DFT results

Mg2TeS (space group P3m1) / HSE06 hybrid DFT / calculated smallest valence-to-conduction band separation at the same k-point 2.40 eV / calculated band gap in the presence of spin-orbit coupling 2.11 eV / calculated smallest same-k valence-to-conduction gap with SOC 2.11 eV
Cd2ZnCl6 (space group C2/c) / r²SCAN+rVV10 / calculated smallest valence-to-conduction band separation at the same k-point 4.03 eV
intermetallic Nb₂Rh₂GaBi (space group I-42d) / r2SCAN meta-GGA / calculated smallest valence-to-conduction band separation at the same k-point 0.67 eV / calculated band gap in the presence of spin-orbit coupling 0.64 eV
Fe-langasite NbFe₃Ba₃Si₂O₁₄ / HSE06 hybrid DFT / calculated smallest valence-to-conduction band separation at the same k-point 4.23 eV